{"compound": "orthorhombic intermetallic MoAu₂", "space_group": "Cmcm", "method": "mBEEF", "calculated band gap [eV]": 0.00}
{"compound": "rhombohedral chromium nitride (Cr₃N₂)", "space_group": "R-3c", "system": "(0001) face, slab thickness = 4.7 Å", "method": "HSE06", "calculated band gap [eV]": 0.00}
{"compound": "ZrB2", "system": "(10-11) film, about 13 Å thick, with Hf for the outermost Zr", "method": "HSE06", "calculated band gap [eV]": 0.00}
{"compound": "BaCaZnAs2", "space_group": "Cmc21", "system": "(110) surface, 8.4 Å film", "method": "HSE06", "calculated band gap [eV]": 1.69}
{"compound": "tetragonal intermetallic TiRhPtZn (100)", "space_group": "I-4m2", "system": "slab thickness = 8.0 Å", "method": "HISS", "calculated band gap [eV]": 0.00}
{"compound": "monoclinic germanium dioxide (010)", "space_group": "Cc", "system": "slab thickness = 8.9 Å", "method": "HSE06", "remark": "doubtful: the cells may differ in a second way, such as a distortion that only some of them made, so their differences needn't come from the stated change", "calculated band gap [eV]": 4.99, "measured": "bulk GeO2 (rutile, P42/mnm): band gap 4.68 eV"}
{"compound": "hexagonal ytterbium platinum boride (YbPt₂B)", "space_group": "P6₂22", "method": "HISS", "calculated band gap [eV]": 0.00}
{"compound": "tetragonal ordered Mg₀.₄Hg₀.₂Zn₀.₄Se (100)", "space_group": "I-4m2", "system": "slab thickness = 8.3 Å", "method": "SOGGA", "calculated band gap [eV]": 1.37}
{"compound": "LiGaS2", "space_group": "I-42d", "method": "AM05", "calculated band gap [eV]": 3.03, "measured": "LiGaS2 (Pna21): band gap 4.15 eV"}
{"compound": "ytterbium copper antimonide (YbCuSb₂)", "system": "film, in (100) orientation,, about 13 Å thick, with lutetium in place of the outermost ytterbium", "method": "PBEsol", "calculated band gap [eV]": 0.00}
{"compound": "Cd2SPo", "space_group": "I-42d", "system": "(110) surface, 8.9 Å film", "method": "HSE06", "calculated band gap [eV]": 1.86}
{"compound": "K4OBr2", "space_group": "I4/mmm", "method": "HSE06", "calculated band gap [eV]": 2.20}
{"compound": "Rh3CoGa4", "space_group": "P4/mmm", "system": "(110) surface, 6.3 Å film", "method": "HSE06", "calculated band gap [eV]": 0.00}
{"compound": "HfRhCuZn", "space_group": "F222", "method": "SG4", "calculated band gap [eV]": 0.00}
{"compound": "barium oxide", "system": "film, in (10-10) orientation,, about 8 Å thick, with strontium in place of the outermost barium", "method": "HSE06", "calculated band gap [eV]": 2.72}
{"compound": "Pd2GeSi", "space_group": "P21", "system": "(100) surface, 4.9 Å film", "method": "HSE06", "calculated band gap [eV]": 0.00}